First-principles data

Ru(hfac)2(CO)2 adsorbed on Ru(0001) precovered with 3.8 NH per nm², 1.59 nm² cell, hfac: hexafluoroacetylacetonate by RPBE//rev-vdW-DF2 (remark: the same calculation in rev-vdW-DF2 missed its lab check on clean surfaces) → adsorption energy (negative if bound) 0.99 eV, change in adsorption energy from the clean surface (positive if weaker) -0.04 eV
amorphous oxide of In and Ga in the atomic ratio 2:1, In atom (bonded to 5 O; 3.04 Å from the defect) at interstitial H (charge -1; as a hydroxyl; nearest metals Ga at 2.4 Å, In at 2.6 Å, Ga at 2.8 Å, In at 3.0 Å and In at 3.1 Å) by LAK on r2SCAN geometries (remark: such values missed their lab check, which had only other elements; a learned potential made the glass; metals trap two of the electrons, and in HSE06 such forms are almost never as stable as charge +1) → quadrupole coupling C_Q of ¹¹⁵In 326 MHz
amorphous oxide of In and Zn in the atomic ratio 1:2, O atom (bonded to 2 In and 2 Zn; 2.83 Å from the defect) at interstitial H (charge -1; as a hydroxyl; nearest metals In at 2.5 Å, In at 2.6 Å, In at 2.8 Å, In at 2.9 Å and In at 3.3 Å) by LAK on r2SCAN geometries (remark: such values missed their lab check; a learned potential made the glass; metals trap two of the electrons, and in HSE06 such forms are almost never as stable as charge +1; includes a lasting rearrangement of the glass) → quadrupole coupling C_Q of ¹⁷O -0.90 MHz
amorphous In-Ga oxide (In:Ga = 3:1), O atom (bonded to 2 In and 1 Ga; 3.16 Å from the defect) at an O vacancy holding two H (charge +2; as one H on metal and a hydroxyl; the missing O was bonded to 2 In and 2 Ga; nearest metals Ga at 1.8 Å, In at 2.4 Å, Ga at 2.4 Å, In at 2.4 Å and Ga at 3.4 Å) by LAK on r2SCAN geometries (remark: such values missed their lab check; a learned potential made the glass) → quadrupole coupling C_Q of ¹⁷O 6.11 MHz
outward transport of nitrogen atoms at the NiAl (100) facet terminated by aluminum, 3 N adatoms per cell (4.5 nm⁻²), the most weakly bound one resurfacing from its preferred site at most 2.15 Å deep to its preferred surface site while the rest remain adsorbed by BEEF-vdW + harmonic transition-state theory on rescaled rev-vdW-DF2 geometries and vibrations (remark: not checked against measurements; almost no barrier, so only a formal rate) → log10 of the rate constant in s⁻¹ (200 °C) 13.0, log10 of the rate constant in s⁻¹ (300 °C) 13.0, log10 of the rate constant in s⁻¹ (400 °C) 13.0
Rh(CH₂CHCH₂)₃* + O* -> Rh(CH₂CHCH₂)₂* + CH₂CH(CH₂)O* on Rh (100) by harmonic transition-state theory on r2SCAN+rVV10//rev-vdW-DF2 (remark: the same calculation in rev-vdW-DF2 missed its lab check on barriers; the barrier may be far too high, as the path may not begin at the reactant's lowest pose; the path may not begin at the reactant's pose; DFT didn't follow the whole path) → log10 of the backward rate constant in s⁻¹ (300 °C, per site at unit coverages) 2.3
zinc-blende GaAs in F-43m, Se on As's site next to a vacancy of Ga, charge -1, spin 1/2, about Cs symmetry, nucleus: Ga with 4 As at 2.43 to 2.47 Å, 2.43 Å from the atom with the most spin, mean of 2 alike by HSE (remark: probably depends on the cell's size; the isotropic part lacks core polarization) → isotropic ⁶⁹Ga hyperfine coupling a -35.2 MHz, axial ⁶⁹Ga hyperfine coupling b (A∥ = a + 2b) 1.94 MHz
wurtzite AlN, Hf substitutional on Al next to a N monovacancy (Hf_Al–V_N), μ_tot(q = -1) = 1 μB, μ_tot(q = -2) = 0 μB by r2SCAN + one-dimensional multiphonon theory with HSE06 coupling (remark: other routes probably dominate; such values missed their lab check badly, and real capture can be far faster) → direct multiphonon capture cross-section at 300 K (electron capture at charge -1) 4.1e-21 cm²
initially bare monoclinic HfO2(-111), after replacing 6.9 O per nm² by 2 Br each, 1.31 nm² cell by r2SCAN+rVV10 (remark: a rebuilt layer, which a real surface needn't reach) → number of broken back bonds in the cell 3
monoclinic Ga₂O₃, In substitutional on Ga next to a Li substitutional on Ga (In_Ga–Li_Ga), charge -1, spin 1/2, on the Ga site with 4 O at a mean 1.84 Å and the Ga site with 6 O at a mean 2.00 Å, about C1 symmetry, nucleus: Ga with 4 O at 1.78 to 1.88 Å, 3.23 Å from the atom with the most spin by r2SCAN on HSE06 geometries (remark: the isotropic part lacks core polarization; in a test radical the isotropic part was over 25% off the all-electron value) → isotropic ⁶⁹Ga hyperfine coupling a -18.8 MHz, axial ⁶⁹Ga hyperfine coupling b (A∥ = a + 2b) 0.48 MHz
A-La₂O₃, Al substitutional on La next to a Hf substitutional on La (Al_La–Hf_La), charge -1, atom: Al with 4 O at 1.77 to 1.84 Å, 1 Hf at 3.14 Å and 2 La at 3.23 Å, part of the defect by r2SCAN ΔSCF (remark: such values missed their lab check, which had only other elements) → core-level Al 2p binding-energy shift (relative to Al on La's site at charge 0) -0.22 eV, initial-state part of the Al 2p shift (relative to Al on La's site at charge 0) -0.10 eV, final-state (screening) part of the Al 2p shift (relative to Al on La's site at charge 0) -0.12 eV
α-cristobalite SiO2(101) with 4.9 single silanols per nm², reaction Zn-O-H* + InMe3 → Zn-O-InMe2* + CH4 (next cycle's ligand exchange; following O-H* + ZnMe2 → O-ZnMe* + CH4 and then O-ZnMe* + H2O → O-Zn(OH)* + CH4; the grafted Zn is bonded to one O and one OH of the surface), 1.63 nm² cell by rev-vdW-DF2//r2SCAN+rVV10 (remark: r2SCAN+rVV10 missed its lab check on barriers; a lower path may exist) → activation barrier (from the adsorbed state) 0.77 eV, transition-state energy (relative to the separated reactants) -0.08 eV
P at a subsurface interstitial site of Mo(110), areal phosphorus concentration 1.8 nm⁻², lowest-energy configuration with the atom in the first 2.15 Å below the surface by rev-vdW-DF2 (remark: this method missed its lab check on pure metals; metastable, as a structure with a displaced host atom lies over 1 eV lower) → absorption energy (P taken from gaseous PH3 minus 3/2 H2, negative if exothermic) 4.02 eV, energy relative to P on the surface 6.48 eV
monoclinic ZrO₂, C substitutional on O next to a Sc substitutional on Zr (C_O–Sc_Zr), charge +1, spin 1, on the O site with 3 Zr at a mean 2.09 Å, about C1 symmetry, nucleus: Zr with 6 O at 2.04 to 2.33 Å and 1 C at 2.46 Å, 2.46 Å from the atom with the most spin by PBEsol on HSE06 geometries (remark: the isotropic part is numerically unsure by about 3 MHz; the isotropic part lacks core polarization) → isotropic ⁹¹Zr hyperfine coupling a -26.2 MHz
ScF₃(100) at its fivefold site, ligand transfer F* + AlCl(CH3)2 → CH3* + AlFCl(CH3), which hands CH3 to a top Sc atom (originally bonded to 5 F; already with 1 CH3 in place of as many F), simulation cell with a 1.62 nm² cross-section parallel to the surface by r2SCAN+rVV10 (remark: not checked against measurements; other bonds change too) → reaction energy (from the separated reactants to the adsorbed products, before desorption) -0.50 eV
reaction Ru(C6H6)(chd)* → Ru(cyclo[CCHCHCHCHCH])(chd)* + H* on Al-terminated RuAl(100) precovered with 14.9 Al per nm², 1.61 nm² cell, chd: 1,3-cyclohexadiene by harmonic transition-state theory on RPBE//rev-vdW-DF2 (remark: the layer is metastable; may be too fast, as any rise to the separated fragments isn't counted) → log10 of the reaction probability per collision from the gas (300 °C) -18.0